First-principles data

The reaction Zn-O-H* + Sn(NMe2)4 → Zn-O-Sn(NMe2)3* + HNMe2 (next cycle's ligand exchange; following O-H* + ZnMe2 → O-ZnMe* + CH4 and then O-ZnMe* + H2O → O-Zn(OH)* + CH4; the grafted Zn is bonded to one O and one OH of the surface) on α-cristobalite SiO2(101) with a single-silanol density of 4.9 nm⁻² (simulation cell of area 1.63 nm²) was studied in r²SCAN+rVV10, where its length of the new Sn-O bond in the product equals 1.95 Å. Te on As's site next to a vacancy of Ga in zinc-blende GaAs (F-43m) (charge -1, spin 1/2, about Cs symmetry, nucleus: Ga with 4 As at 2.44 to 2.49 Å, 5.95 Å from the atom with the most spin, mean of 2 alike) was studied in r²SCAN on HSE06 geometries (remark: sensitive to the k-mesh), where its net spin on the atom (in its Voronoi cell) equals 0.018 electrons.